Computed values

At the HSE06 level, the (100) surface of Pd4Ge (Cmmm) (8.0 Å film) shows a theoretical band gap E_g of 0.00 eV.